LiCuSc2Se4 [No. 121] | HSE06 | calculated lowest direct bandgap: 2.661 eV
LaSeCl [Pmmn] | DD-RSH-CAM | calculated lowest direct bandgap: 3.962 eV